{"formula": "KLiF₂", "sg": "I-42d, no. 122", "xc": "DFT-HSE06", "E_form [eV atom⁻¹]": -2.88}
{"formula": "Ge₃As₂Te₃", "sg": "R3m, no. 160", "xc": "r2SCAN+D4", "E_form [eV atom⁻¹]": 0.06}
{"formula": "RbPt2Se3", "sg": "R-3m", "xc": "DFT-PBE", "E_form [eV atom⁻¹]": -0.66}
{"formula": "iron(II) titanate", "sg": "P-1, no. 2", "xc": "r2SCAN+U", "E_form [eV atom⁻¹]": -2.50, "measured": "FeTiO3 (ilmenite, R-3): formation enthalpy = -288.5 kcal/mol"}